{"formula": "hexagonal perovskite Ba5Ta4O15", "case": "cesium incorporated on the barium sublattice (site 1 of 3), 1-in-5 replacement", "xc": "DFT (r2SCAN)", "lattice constant a [Å]": 5.847, "lattice constant c [Å]": 11.78, "mean distance from the doped site to its 12 nearest neighbours [Å]": 2.920, "change in volume per atom [%]": 1.017}
{"formula": "Ti2NbPd8", "sg": "No. 2", "case": "copper incorporated on the palladium sublattice (site 1 of 4), 1-in-24 replacement", "xc": "DFT (r2SCAN)", "lattice constant a [Å]": 3.947, "lattice constant b [Å]": 6.367, "lattice constant c [Å]": 7.269, "mean distance from the doped site to its 12 nearest neighbours [Å]": 2.783, "change in volume per atom [%]": -0.500}
{"formula": "Ag2CdSnS3Se", "sg": "No. 8", "case": "mercury incorporated on the silver sublattice, 1-in-8 replacement", "xc": "DFT (r2SCAN)", "lattice constant a [Å]": 8.319, "lattice constant b [Å]": 8.232, "lattice constant c [Å]": 7.304, "mean distance from the doped site to its 4 nearest neighbours [Å]": 2.614, "change in volume per atom [%]": 1.456}
{"formula": "Ga3AlSb4", "sg": "No. 38", "xc": "DFT-PBEsol", "lattice constant a [Å]": 4.337, "lattice constant b [Å]": 8.668, "lattice constant c [Å]": 12.23}
{"formula": "SrCuGe", "sg": "No. 187", "case": "lithium incorporated on the copper sublattice, 1-in-8 replacement", "xc": "DFT (r2SCAN)", "lattice constant a [Å]": 4.189, "lattice constant c [Å]": 4.659, "mean distance from the doped site to its 3 nearest neighbours [Å]": 2.527, "change in volume per atom [%]": 1.284}
{"formula": "Ta4Mo", "case": "(100) film, about 11 Å thick ({210} on the underlying cubic axes)", "xc": "DFT-PBEsol", "lattice constant a [Å]": 3.220, "lattice constant b [Å]": 7.298, "mean distance to the nearest neighbour [Å]": 2.707, "height between the outermost atoms [Å]": 9.802}
{"formula": "Pt2Cu3", "sg": "No. 12", "case": "cobalt incorporated on the platinum sublattice, 1-in-12 replacement", "xc": "DFT (r2SCAN)", "lattice constant a [Å]": 8.248, "lattice constant b [Å]": 3.772, "lattice constant c [Å]": 5.839, "mean distance from the doped site to its 12 nearest neighbours [Å]": 2.615, "change in volume per atom [%]": -0.923}
{"formula": "NbPt8", "sg": "I4/mmm", "xc": "DFT (r2SCAN)", "lattice constant a [Å]": 8.404, "lattice constant c [Å]": 3.931}
{"formula": "tungsten diarsenide", "sg": "No. 12", "case": "cobalt incorporated on the tungsten sublattice, 1-in-12 replacement", "xc": "DFT (r2SCAN)", "lattice constant a [Å]": 9.059, "lattice constant b [Å]": 3.377, "lattice constant c [Å]": 7.660, "mean distance from the doped site to its 11 nearest neighbours [Å]": 2.826, "change in volume per atom [%]": -0.265}
{"formula": "Ga2Al3P5", "sg": "No. 160", "case": "silicon incorporated on the gallium sublattice (site 1 of 2), x_Si = 16.7%", "xc": "DFT (r2SCAN)", "lattice constant a [Å]": 3.855, "lattice constant c [Å]": 47.08, "mean distance from the doped site to its 4 nearest neighbours [Å]": 2.278, "change in volume per atom [%]": -0.712}
{"formula": "CdGaSbTe", "sg": "No. 160", "case": "tin incorporated on the gallium sublattice, 1-in-7 replacement", "xc": "DFT (r2SCAN)", "lattice constant a [Å]": 4.494, "lattice constant c [Å]": 22.40, "mean distance from the doped site to its 4 nearest neighbours [Å]": 2.903, "change in volume per atom [%]": 2.531}
{"formula": "Pd3Au2AgSn6", "sg": "C2/m", "case": "Ga substituting for Sn (next to 2 Ag, 1 Au and 3 Pd), 1 in 18", "xc": "DFT (r2SCAN)", "lattice constant a [Å]": 13.38, "lattice constant b [Å]": 4.168, "lattice constant c [Å]": 9.148, "mean distance from the doped site to its 6 nearest neighbours [Å]": 2.672, "change in volume per atom [%]": -1.005}